Computed values

HSE06 ΔSCF on r2SCAN+rVV10 geometries predicts that a surface Zr atom (bonded to 6 O, and to N of the adsorbate; 1.1 Å below the adsorbate-free surface's top heavy atom) beside intact adsorbed HNMe2 on bare monoclinic ZrO2(-111) (coverage 0.75 per nm²) (remark: its lab check passed, but had no case like this; less sure for a transition metal in a compound) has a binding energy offset of the zirconium 3d5/2 photoemission peak from the substrate's own peak of 0.12 eV.